DFT results

[PBE] NiRu2 [P-3m1, trigonal]: ρ = 11.07 g/cm^3, mean nearest-neighbor separation = 2.620 Å, lattice parameter along the a axis = 2.661 Å, lattice parameter c = 6.382 Å, average distance from the Ni site to its 12 nearest neighbors = 2.645 Å
[PBE] Ge3Sn [P-4m2]: ρ = 5.198 g/cm^3, mean nearest-neighbor separation = 2.566 Å, lattice parameter along the a axis = 4.230 Å, lattice parameter c = 6.009 Å, average distance from the Sn site to its 4 nearest neighbors = 2.654 Å
[PBEsol] C5SnN8 [I-4]: ρ = 3.950 g/cm^3, mean nearest-neighbor separation = 1.389 Å, lattice parameter along the a axis = 6.629 Å, lattice parameter c = 5.564 Å, average distance from the Sn site to its 4 nearest neighbors = 2.061 Å
[PBE] Sn2Mn3Zr3 [P-6m2, hexagonal]: ρ = 7.293 g/cm^3, mean nearest-neighbor separation = 2.984 Å, lattice parameter along the a axis = 6.051 Å, lattice parameter c = 4.854 Å, average distance from the Zr site to its 12 nearest neighbors = 3.007 Å